At the HSE level, a (10-10)-oriented Ni2IrSb6 surface in P-31m (11.5 Å film) (remark: doubtful: it includes the strain energy of another functional's geometry) shows a surface energy of 1.0 J/m².